{"compound": "InGaZnO4 in the amorphous state", "system": "O atom (neighbours Zn at 1.96 Å (which has 4 O), Ga at 2.03 Å (5 O), In at 2.13 Å (5 O), In at 2.29 Å (6 O); 2.71 Å from the defect) at an O vacancy (charge +2; the missing O was bonded to 1 In, 1 Ga and 2 Zn; nearest metals Zn at 2.2 Å, Zn at 2.4 Å, In at 2.4 Å, Ga at 3.0 Å and In at 3.6 Å), spectral broadening 1 eV, measured ZnO peak used as the energy calibration standard", "method": "LAK with a full core hole on r2SCAN geometries", "remark": "such values missed their lab check; a learned potential made the glass; includes a lasting rearrangement of the glass", "onset of the O K-edge absorption (where the cross-section reaches 0.25 Mb) [eV]": 531.26, "centroid of the O K-edge absorption (over 528 to 548 eV) [eV]": 538.62, "peak energy of the O K-edge absorption (1st of 3 peaks) [eV]": 534.0, "peak energy of the O K-edge absorption (2nd of 3 peaks) [eV]": 538.4, "peak energy of the O K-edge absorption (3rd of 3 peaks) [eV]": 541.9}